Computed values

O-site N dopant in a-InGaZnO4, at an O site originally bonded to Ga at 1.83 Å, In at 2.11 Å, In at 2.18 Å, In at 2.27 Å by DD-PBE0 (remark: a learned potential made the glass; not checked against measurements, and a related check on crystals missed; one site in one model) => reaction energy of filling the O vacancy (negative if favourable) (from ½N2, charge 0 when empty and -1 when filled, Fermi level at the conduction band minimum) -0.32 eV, reaction energy of filling the O vacancy (negative if favourable) (from ½N2, charge +2 when empty and -1 when filled, Fermi level at the conduction band minimum) -1.72 eV
Hf-doped anatase TiO2 (3 Hf replacing Ti per 8 f.u.), one quasi-random cell, stress-free, space group P2, the ideal anatase cell's axes a ≤ b by PBEsol on r²SCAN+rVV10 geometries (remark: not checked against measurements) => mean Born effective charge of O along a -3.01 e, mean Born effective charge of O along b -3.01 e, mean Born effective charge of O along c -2.67 e
CH3N* dissociation to CH3* + N* on Si-terminated PtSi(011) (cell axes ordered b < a < c) by harmonic transition-state theory on optB88-vdW//rev-vdW-DF2 (remark: the same calculation in rev-vdW-DF2 missed its lab check on barriers; the surface itself rearranges) => log10 of the forward rate constant in s⁻¹ (200 °C) -11.8, log10 of the forward rate constant in s⁻¹ (300 °C) -7.5, log10 of the forward rate constant in s⁻¹ (400 °C) -4.4, log10 of the backward rate constant in s⁻¹ (300 °C, per site at unit coverages) -8.7
OH-terminated amorphous SiO2 (4.1 OH nm⁻²), reaction O-[C8H11O2Si]* + MoO2Cl2 → O-MoOCl2(O[C8H11O2Si])* at a full inhibitor layer of trimethoxy(phenyl)silane (bound by SiPh(OMe)3 + H* → SiC8H11O2* + CH4O; 2.1 per nm²), 1.45 nm² cell, gas at 10 Pa by transition-state theory on rev-vdW-DF2//r²SCAN+rVV10 (remark: not checked against measurements; one patch of a glass that a learned potential made; the slab has a lower form; with estimated vibrations) => log10 of the rate constant of the reaction from the adsorbed state in s⁻¹ (400 °C) 3.4